Computed values

Sn3V2S10 [C2/m] by DFT (r2SCAN) (remark: doubtful: it includes the strain energy of another functional's geometry) -> formation energy -0.7 eV/atom
CuNiScMg [F-43m] by hybrid DFT (HSE06) (remark: doubtful: it includes the strain energy of another functional's geometry) -> formation energy -0.3 eV/atom
RbKZrCl6 [I-4] by WC -> formation energy -2.0 eV/atom
Ta2HfSi2 [P4/mbm] by DFT (r2SCAN) -> formation energy -0.7 eV/atom
Ta5WTiC7 [R3m] by MACE-MPA-0 (machine-learned potential) -> formation energy -0.6 eV/atom
L21 InCu2Y by PET-OMat-S (machine-learned potential) -> formation energy -0.3 eV/atom
ZnN6 [C2] by optPBE-vdW (remark: doubtful: it includes the strain energy of another functional's geometry) -> formation energy 0.4 eV/atom; vs experiment: ZnN6 (phase not stated): formation enthalpy 52 kcal/mol, or 0.322 eV/atom (298.15 K)
In2Bi2Te5S [Pm] by SCAN+rVV10 -> formation energy -0.3 eV/atom